{"formula": "orthorhombic La4SiBiN", "sg": "#63", "xc": "r²SCAN+rVV10", "Si local moment [μB]": -0.03}
{"formula": "trigonal BiInS2", "sg": "#156", "xc": "r²SCAN+rVV10", "electron effective mass [m₀]": 0.54}
{"formula": "Ca2GaSbO6", "sg": "P21/c", "xc": "r²SCAN + SOC", "VB spin splitting [meV]": 0.00, "linear-in-k valence-band spin-splitting parameter [eV Å]": 0.00, "CB spin splitting [meV]": 0.00, "spin-splitting parameter α of the conduction band [eV Å]": 0.00}
{"formula": "orthorhombic Ba4Hf3TiO12", "sg": "#38", "xc": "r2SCAN meta-GGA", "electron DOS effective mass [m₀]": 3.6, "effective conduction band density of states (300 K) [per cm³]": 1.7e+20, "energy difference between the first and second conduction bands [eV]": 0.13, "effective mass of holes [m₀]": 2.4, "effective hole mass for density of states calculations [m₀]": 5.2, "effective density of states for holes at T = 300 K [per cm³]": 3e+20}
{"formula": "trigonal Cs3LiCo2Br8", "sg": "#164", "xc": "r²SCAN+U+rVV10", "V/N [Å³/atom]": 34.2}
{"formula": "orthorhombic InAl4Te7", "sg": "#31", "xc": "r²SCAN+rVV10", "shortest Al–Te bond length [angstrom]": 2.60, "shortest In–Te bond length [angstrom]": 2.93}
{"formula": "Pu2O2S", "sg": "P-3m1", "xc": "r2SCAN meta-GGA", "G-modulus [GPa]": 52.2, "E [GPa]": 134, "Poisson's ratio ν": 0.29, "mass per unit volume [g/cc]": 10.2, "bulk modulus B [GPa]": 104, "elastic anisotropy (universal index)": 0.36, "expt.": "density = 9.95 g/cm³ (X-ray)"}
{"formula": "hexagonal Ag3Zn4", "sg": "#176", "xc": "r2SCAN meta-GGA", "V/N [Å³/atom]": 15.4}